Simulation summary

ZnInGeAs3 (space group Cm, No. 8), Ge antisite on the In site / r2SCAN+rVV10 with HSE06 band edges / transition level above valence band (+1/0): 0.30 eV / transition level below conduction band (+1/0): 0.00 eV
chalcopyrite GaAlP2, interstitial H / HSE06 / transition level above valence band (+1/-1): 1.24 eV / transition level below conduction band (+1/-1): 1.04 eV
clinopyroxene zinc metasilicate, Si antisite on the Zn site, Wyckoff position 4e at (0, 0.77, 0.25) / HSE06 (remark: further charges may be stable) / transition level above valence band (+2/0): 4.73 eV / transition level below conduction band (+2/0): 0.81 eV
Sr3AlAs3 (space group Cmce, No. 64), O substituting for As, 8f site, fractional coordinates 0, 0.21, 0.4 / HSE06 / transition level above valence band (+1/-1): 1.40 eV / transition level below conduction band (+1/-1): 0.19 eV
ScSb3Te6 (space group R-3m, No. 166), interstitial H / DD-RSH-CAM / transition level above valence band (+1/-1): 0.67 eV / transition level below conduction band (+1/-1): 0.26 eV
SnGeTe2 (space group Pnma, No. 62), Ge vacancy / r2SCAN+rVV10 with HSE06 band edges / transition level above valence band (0/-1): 0.01 eV / transition level below conduction band (0/-1): 0.58 eV / transition level above valence band (-1/-2): 0.05 eV / transition level below conduction band (-1/-2): 0.55 eV
Bi3In5S12 (space group C2/m), S vacancy, site 4i at 0.19 0 0.35 / r2SCAN with HSE06 band edges (remark: further charges may be stable) / transition level above valence band (+2/0): 1.59 eV / transition level below conduction band (+2/0): 0.49 eV
Au2(SeO3)2(SeO4) (space group Cmc21, No. 36), Co substituting for Au / HSE06 (remark: further charges may be stable) / transition level above valence band (0/-1): 1.97 eV / transition level below conduction band (0/-1): 0.70 eV